According to optB88-vdW, Cu$_2$HfP$_2$ (P-3m1) has an average DOS within approximately ±0.2 eV of the Fermi level of 0.124 states/eV per atom. At the DFT-PBEsol level, ZnAl$_2$Te$_4$ (P4/nbm) shows a volume of 28 Å³/atom. According to HLE17, Ga$_4$Al$_2$P$_5$Sb (P3m1) has a calculated minimum vertical band gap of 0.209 eV. According to r2SCAN+D3(BJ), Hf$_2$ZrS$_4$Se$_2$ (P3m1) has an a-axis lattice constant of 3.682 Å, a lattice parameter c of 17.95 Å, a density ρ of 5.788 g/cm3 and a mean nearest-neighbour distance of 2.576 Å. According to PBEsol+D3(BJ)+U, MgZnO$_2$ (Cmmm) has a volume of 12 Å³/atom. According to DFT-PBEsol, Li$_2$PdGa (F-43m) (remark: without LO-TO splitting) has a top zone-centre optical mode of 426 cm⁻¹. At the hybrid DFT (HSE06) level, NiAu$_4$Cd (P4/mmm) shows a frequency of the lowest Γ-point optical mode (negative values denote imaginary frequencies) of 52.15 cm⁻¹. According to hybrid DFT (HSE06), AlNbO$_4$ (F-43m) has a density ρ of 2.174 g/cm3, a mean nearest-neighbour distance of 1.760 Å, an a-axis lattice constant of 8.251 Å and a mean Nb-site bond distance (CN = 4) of 1.826 Å. At the DFT-PBEsol level, NiPdAg2O4 (P2/m) (+2% biaxial strain in the (001) plane, other dimensions held) shows a frequency of the lowest Γ-point optical mode (negative values denote imaginary frequencies) of 37.99 cm⁻¹. At the DFT-PBEsol level, MgTi5 (P-6m2) (at 10 GPa) shows a frequency of the lowest Γ-point optical mode (negative values denote imaginary frequencies) of 39.40 cm⁻¹. According to MS2, Ti2PdN (P63/mmc) has an average DOS within approximately ±0.2 eV of the Fermi level of 0.733 states/eV per atom. According to PET-MAD-S 1.6 (machine-learned potential), La2AgIn3 (P3m1) has an arithmetic mean of the Voigt and Reuss shear moduli of 33.26 GPa, a Hill Young's modulus E$_H$ of 84.50 GPa, an elastic stiffness c11 of 118.1 GPa, an elastic stiffness c12 of 50.13 GPa, an elastic stiffness c13 of 43.25 GPa and an elastic stiffness c33 of 67.75 GPa. At the SevenNet-l3i5 (machine-learned potential) level, Lu$_3$NbO$_7$ (Cmcm) shows a volume of 13 Å³/atom. According to PET-OMat-S (machine-learned potential), Ag$_4$SnIn (P4/mmm) (remark: without LO-TO splitting) has a top zone-centre optical mode of 129 cm⁻¹. At the DFT (r2SCAN) level, Sc$_2$CoAg (P4/mmm) (at p = 1.5 GPa) shows a magnetic moment of 0.2 μ_B/atom. At the DFT (LDA) level, BaTiN2 (P4/nmm) shows an E$_f$ of -1.6 eV per atom.